Simulation summary

With HSE06, we obtain for Ge substituting for Re in ReSTe [F-43m] (1 in 16) (remark: doubtful: it includes the strain energy of another functional's geometry) a substitution energy of 1.99 eV. Calculations on magnesium-site zinc (Zn_{Mg}) in CaMgIn [I4/mmm, no. 139] (1 in 10) with LDA (remark: doubtful: it includes the strain energy of another functional's geometry) yield a substitution energy of 0.02 eV. Calculations on palladium-site gold (Au_{Pd}) (next to 3 Cd and 6 La) in LaPdCd [P31m, no. 157] (1 in 9) with PET-OMAD-S (machine-learned potential) yield a substitution energy of 0.09 eV. Calculations on S substituting for O (site 6 of 6) in SrO6Br2 [Cc] (1 in 24) with HSE06 (remark: doubtful: it includes the strain energy of another functional's geometry) yield a substitution energy of 2.06 eV. Calculations on palladium-site cadmium (Cd_{Pd}) (site 2 of 3) in SrPd12 [Immm, no. 71] (1 in 24) with PBEsol (remark: doubtful: it relaxed to a cell whose proportions differ from the given one's by over 8%) yield a substitution energy of -1.27 eV. With PET-OMat-S (machine-learned potential), we obtain for niobium-site cobalt (Co_{Nb}) in Nb3Al2C [P4_132, no. 213] (1 in 12) a substitution energy of 1.31 eV. With HSE06, we obtain for nitrogen-site fluorine (F_{N}) (next to 3 Hf and 3 Zr) in ordered Hf0.375Zr0.625N [R-3m, no. 166] (1 in 16) a substitution energy of 0.91 eV. Calculations on aluminum-site gallium (Ga_{Al}) (site 1 of 5) in Sr2AuAl7 [P4mm, no. 99] (1 in 28) with SevenNet-l3i5 (machine-learned potential) yield a substitution energy of -0.24 eV.